CH2C(C)C(C)CHO adsorbed on Ru(0001); rev-vdW-DF2 (remark: this method missed its lab check); ΔE<sub>form</sub> with CH<sub>4</sub>, H<sub>2</sub>O and H<sub>2</sub> gases as the energy reference: 6.20 eV
MoO(acac)* on Mo(111), acac: acetylacetonate; optB88-vdW//rev-vdW-DF2 (remark: the same calculation in rev-vdW-DF2 missed its lab check); formation energy w.r.t. Mo(s) + CH<sub>4</sub>(g) + H<sub>2</sub>O(g) + H<sub>2</sub>(g): 0.76 eV
O interstitial in amorphous InGaZnO<sub>4</sub>, site of a peroxide dumbbell at defect charge 0, one O lying 1.88 Å from Ga and 2.07 Å from Zn, its partner 2.00 and 2.22 Å from two Zn atoms, Fermi level at E<sub>C</sub>, half of one O<sub>2</sub> molecule as reference; r2SCAN (remark: a learned potential made the glass; not checked against measurements, and a related check on crystals missed; one site in one model; includes a lasting rearrangement of the glass); formation energy of the defect in the -2 charge state: -0.78 eV
Rh(111) with adsorbed PH; r2SCAN+rVV10//rev-vdW-DF2 (remark: the same calculation in rev-vdW-DF2 missed its lab check; the slab's lower magnetic state isn't used); formation energy w.r.t. PH<sub>3</sub>(g) + H<sub>2</sub>(g): -2.46 eV
Ir(111) with adsorbed Ir(C<sub>2</sub>H<sub>4</sub>); RPBE//rev-vdW-DF2 (remark: the same calculation in rev-vdW-DF2 missed its lab check); formation energy E<sub>f</sub> with respect to solid iridium and gaseous CH<sub>4</sub> and H<sub>2</sub>: 2.49 eV